When Cl at the Σ9 (111)/(-1-15)[1-10] asymmetric tilt grain boundary in fcc Cu (substituting on the most open Cu site, one solute atom per 1.00 nm²) is calculated with r²SCAN (remark: this method missed its lab check), the segregation energy relative to a substitutional site in bulk Cu (negative = favorable segregation) is -0.67 eV.